First-principles data

the aqueous cleavage of the Si-N bond of Si(OSiH3)2(OH)-NHSiH3 (a cluster model of silicon oxynitride) by OH⁻, 3 further explicit waters, etchant at 1 mol/L, associative path
functional: ωB97M-V/SMD//B3LYP-D4
remark: this method missed its lab check; ωB97M-V's Si-N barriers are far below those from measured etch rates
gas-phase electronic part of the Gibbs energy barrier at 25 °C: 17.6 kJ/mol
continuum solvation part of the Gibbs energy barrier at 25 °C: 22.0 kJ/mol
zero-point part of the Gibbs energy barrier at 25 °C: -3.3 kJ/mol
thermal enthalpy part of the Gibbs energy barrier at 25 °C: -7.2 kJ/mol
entropic (-TΔS) part of the Gibbs energy barrier at 25 °C: 17.8 kJ/mol

α-cristobalite SiO₂(101) slab with single (Q3) silanols at a coverage of 4.9 nm⁻², C atom (in C12H15HfO; bonded to H, 2 C and Hf; one of 8 alike) of the adsorbed product of the step O-Hf(MeCp)2(OMe)* + H2O + H2O → O-Hf(MeCp)2(OH)* + MeOH + H2O (earlier: Hf(MeCp)2Me(OMe) binds at O-H and loses Me as CH4), adsorption density 0.61 nm⁻²
functional: PBEsol ΔSCF on r2SCAN+rVV10 geometries
remark: its lab check passed, but had no case like this; the product may have lower forms
core-level C 1s binding energy (from the vacuum level of the adsorbate-free surface, calibrated to one measured line): 290.28 eV

Pd7Ga3 (C2/m), r2SCAN structure, axes b < c < a
functional: r²SCAN
mean Fermi velocity: 5.84 ×10⁵ m/s

gallium(III) arsenide, S_As-Si_As, charge 0, Cs symmetry, atom: the defect's S, with 4 Ga as neighbours
functional: r²SCAN
on-site force constant (stiffest axis, with all other atoms held): 7.02 eV/Å²
on-site force constant (middle axis, with all other atoms held): 6.60 eV/Å²
on-site force constant (softest axis, with all other atoms held): 5.92 eV/Å²

Zn single atom + V_S(top) + V_S(bottom), nearest pair, in free-standing 1T-SnS₂ monolayer
functional: RPBE on r2SCAN+rVV10 geometries
remark: the same calculation in r2SCAN+rVV10 missed its lab check
binding energy (at its deepest site, against the free atom, positive if bound): 0.12 eV
energy relative to the free atom (at the transition state for passing through): 0.59 eV
energy relative to an adatom on the pristine sheet (at its deepest site): 0.23 eV
energy relative to an adatom on the pristine sheet (at the transition state for passing through): 0.95 eV

intermediate of the gas-phase ligand exchange HfCl4 + Al(N(CH3)2)3 → Hf(N(CH3)2)Cl3 + Al(N(CH3)2)2Cl, singlet state, after bond formation but before bond cleavage
functional: ωB97X-D3(BJ)
Al-Cl distance (bond that the reaction forms): 2.25 Å
Al-Cl Mayer bond order (bond that the reaction forms): 0.80

lead tantalum selenide PbTaSe₂ (P6̄m2), r2SCAN-optimized geometry
functional: r2SCAN+SOC + Boltzmann transport with a constant relaxation time
remark: the same calculation in r2SCAN missed its lab check on Hall coefficients for a constant mean free path; the lattice has imaginary phonons at 295 K in one or more functionals; a component's sign depends on the scattering that is assumed; so anisotropic that a polycrystal's value can lie far from the mean
ordinary weak-field Hall coefficient at 295 K (negative if electron-like) (field along a): 2.26 ×10⁻¹⁰ m³/C
ordinary weak-field Hall coefficient at 295 K (negative if electron-like) (field along c): -0.002 ×10⁻¹⁰ m³/C
ordinary weak-field Hall coefficient at 295 K (negative if electron-like) (averaged over directions): 1.50 ×10⁻¹⁰ m³/C

vacuum-separated ZrO₂ (001) slab containing 6 cation planes and constructed from the non-centrosymmetric orthorhombic structure (space group Pca2_1), polar c axis, +1.5% in-plane biaxial strain, 1 OH⁻ on the P+ face and 1 H⁺ on the P− face per 27 Å²
functional: r2SCAN+rVV10
remark: not checked against measurements
mean bond length of O bound to 2 cations (at the polarization's positive face): 2.01 Å
mean Bader charge of O bound to 2 cations (at the polarization's positive face): -1.29 e
mean bond length of O bound to 4 cations (at the polarization's positive face): 2.24 Å
mean Bader charge of O bound to 4 cations (at the polarization's positive face): -1.37 e
mean bond length of OH bound to 2 cations (at the polarization's positive face): 2.27 Å
mean Bader charge of OH bound to 2 cations (at the polarization's positive face): -0.72 e

aqueous conversion of [Zn(C6H4O2)(H2O)4] (octahedral, singlet, ligand bound by 2 phenolic O) to [Zn(C6H4O2)(H2O)3] (trigonal bipyramidal, singlet, ligand bound by 2 phenolic O), balanced by liquid water; ligand, in any protonation state: catecholate
functional: r2SCAN-D4/SMD//B3LYP-D4 with no outer waters
remark: not checked against measurements
standard Gibbs energy change at 25 °C: -2.6 kJ/mol

gas-phase reaction Ta(CF3)Cl4 → TaCl4 + CF3
functional: a collision-limit estimate on ωB97M(2)//PBE0-D3(BJ)
remark: not checked against measurements
log10 of an upper bound on the high-pressure rate constant in s⁻¹ (200 °C): -3.8
log10 of an upper bound on the high-pressure rate constant in s⁻¹ (300 °C): 0.2
log10 of an upper bound on the high-pressure rate constant in s⁻¹ (400 °C): 2.9

SiCl₂CH₂CHCH₂* → CH₂CHCH₂* + SiCl₂* step on the Si-terminated PtSi(011) surface, indexed with b < a < c
functional: r2SCAN+rVV10//rev-vdW-DF2
remark: the same calculation in rev-vdW-DF2 missed its lab check
activation barrier from the adsorbed reactant: 1.33 eV

hydrolytic Si–O cleavage facilitated by aqueous F⁻ in a Si(OSiH₃)₂(OH)-OSiH₃ cluster representing SiO₂, associative pathway, 3 additional explicit waters, etchant concentration 1 mol/L
functional: PBE0-D3(BJ)/SMD//B3LYP-D4
remark: this method missed its lab check; in ωB97M-V/SMD it lies below a neighboring minimum, so is no barrier from that side
Gibbs energy of the third transition state relative to the separated reactants (H transfer, 25 °C): 61.9 kJ/mol